First-principles data

Ca2Pd9Sb4 (space group P-3m1), neutral Pd interstitial, 45-atom cell; optB88-vdW; electronic DOS in a window of about ±0.4 eV centered on the Fermi energy 0.488 states/eV per atom
TiMoCN (space group P6₃mc), neutral Mo-on-Ti antisite defect (Mo_Ti), 32-site supercell; r²SCAN-L; electronic DOS in a window of about ±0.4 eV centered on the Fermi energy 0.518 states/eV per atom; electron spin polarization in an energy window around EF -5.09 %; total spin magnetic moment of the cell 5.777 μ_B; largest single-site spin moment (m_max) 0.567 μ_B
Ta6W5Al (space group C2/m); HISS; electronic DOS in a window of about ±0.4 eV centered on the Fermi energy 0.580 states/eV per atom
RhAgTe₄ (space group P2/m), neutral Te vacancy (V_Te) (3-fold site), 24-site supercell; HSE06; electronic DOS in a window of about ±0.4 eV centered on the Fermi energy 0.304 states/eV per atom
1T-NbS₂; HSE06+D3(BJ); electronic DOS in a window of about ±0.4 eV centered on the Fermi energy 0.391 states/eV per atom
Ca4Au3Sb (space group I4/mmm), neutral Sb-on-Au antisite (8-fold site), 32-atom cell; HSE06; electronic DOS in a window of about ±0.4 eV centered on the Fermi energy 0.313 states/eV per atom
BaSn2Ge2 (space group I4/mmm); HSE03; electronic DOS in a window of about ±0.4 eV centered on the Fermi energy 0.340 states/eV per atom
Ba₃FeBi₂O₉ (space group P3̄m1), neutral O interstitial (Oᵢ), 30-site supercell; MS0; electronic DOS in a window of about ±0.4 eV centered on the Fermi energy 0.092 states/eV per atom; electron spin polarization in an energy window around EF -1.35 %; total spin magnetic moment of the cell 8.697 μ_B; largest single-site spin moment (m_max) 3.879 μ_B
V₃B₂ (space group P4/mbm), Au substituting for vanadium (Au_V) (12-fold site), 1 out of 18; TASK; electronic DOS in a window of about ±0.4 eV centered on the Fermi energy 0.386 states/eV per atom
TaWGe (space group P31m), Mo substituting for Ta (Mo_Ta), 1 out of 9; GGA-PBEsol; electronic DOS in a window of about ±0.4 eV centered on the Fermi energy 0.391 states/eV per atom
Ru₄Al₅Ge (space group Cmmm); SCAN; electronic DOS in a window of about ±0.4 eV centered on the Fermi energy 0.194 states/eV per atom
Mg₂ScZn (space group F4̄3m), neutral Mg vacancy (V_Mg) (next to 4 Mg and 4 Sc), 32-site supercell; GGA-PBEsol; electronic DOS in a window of about ±0.4 eV centered on the Fermi energy 0.481 states/eV per atom
VS₂ (space group Cmce); mBEEF; electronic DOS in a window of about ±0.4 eV centered on the Fermi energy 0.267 states/eV per atom; electron spin polarization in an energy window around EF -45.69 %; largest single-site spin moment (m_max) 1.098 μ_B
ScNb₂Rh₉ (space group P4/mmm), neutral Nb-on-Rh antisite defect (Nb_Rh) (site 4 of 4), 48-site supercell; BEEF-vdW; electronic DOS in a window of about ±0.4 eV centered on the Fermi energy 0.780 states/eV per atom
CeFe₂P₂ (space group I4/mmm); GGA-PBEsol; electronic DOS in a window of about ±0.4 eV centered on the Fermi energy 1.436 states/eV per atom
TiNi₄Au (space group F4̄3m); GGA-PBEsol; electronic DOS in a window of about ±0.4 eV centered on the Fermi energy 0.777 states/eV per atom